DFT (LDA) gives LaTaPO (space group P4/nmm, no. 129) an enthalpy of formation of -2.13 eV per atom.